Simulation summary

At the DFT-PBEsol level, a neutral Si vacancy (V$_{\mathrm{Si}}$) (site 1 of 2) in TiSi$_{3}$C$_{4}$ [#38] (64-atom cell, from the pure elements) shows a formation enthalpy of 4.26 eV.
At the DFT-PBEsol level, a neutral P interstitial (P$_{\mathrm{i}}$) in tantalum diarsenide (TaAs$_{2}$) [#12] (36-atom cell, As-rich) shows a formation enthalpy of 4.09 eV.
According to DFT-r2SCAN, a neutral C interstitial in HfZr4Ag [P4/mmm] (24-atom cell, from the pure elements) has a formation enthalpy of -2.04 eV.
At the SG4 level, a neutral Ge vacancy (V$_{\mathrm{Ge}}$) in Sr$_{5}$Ge$_{2}$Si [#140] (32-atom cell, from the pure elements) (remark: doubtful: it includes the strain energy of another functional's geometry) shows a formation enthalpy of 1.76 eV.
According to DFT-PBEsol, a neutral vanadium vacancy (Vac$_{\mathrm{V}}$) in NbV$_{2}$C$_{2}$ [#166] (35-atom cell, from the pure elements) has a formation enthalpy of 4.19 eV.
At the DFT-HSE06 level, a neutral Se-on-S antisite (site 2 of 3) in Zn7S6Se [Imm2] (28-atom cell, from the pure elements) (remark: doubtful: it includes the strain energy of another functional's geometry) shows a formation enthalpy of 0.26 eV.
According to r2SCAN+D3(BJ)-ATM, a neutral In interstitial in InGa3Al2P6 [C2] (36-atom cell, from the pure elements) (remark: doubtful: it includes the strain energy of another functional's geometry) has a formation enthalpy of 4.27 eV.
According to PET-MAD-S 1.6 (machine-learned potential), a neutral Pd-on-Zr antisite defect (Pd$_{\mathrm{Zr}}$) in Zr$_{6}$PtPd [#200] (32-atom cell, from the pure elements) has a formation enthalpy of -0.74 eV.